## hexagonal vanadium disilicide, uniaxial strain ε = -3% along [11-20]
PBE results
mean transverse strain: 0.445 %